Calculated properties

crystal & space group & system & functional & result \\
\hline
Al8SbAs7 & F-43m & Bi on Al's site, an ordered alloy, on the 16e site with 4 As neighbours at a mean 2.48 Å & DFT-HSE06 & nearest-neighbour Bi–As distance, charge state +2 2.71 Å; magnitude of the Bi displacement from its lattice site for defect charge +2 0.06 Å; nearest-neighbour Bi–As distance, charge state +1 2.75 Å; magnitude of the Bi displacement from its lattice site for defect charge +1 0.01 Å; nearest-neighbour Bi–As distance, charge state 0 2.78 Å; magnitude of the Bi displacement from its lattice site for defect charge 0 0.12 Å \\
Ga7AlAs8 & F-43m & Bi on Al's site, an ordered alloy & DFT-r2SCAN & nearest-neighbour Bi–As distance, charge state 0 2.76 Å; magnitude of the Bi displacement from its lattice site for defect charge 0 0.25 Å \\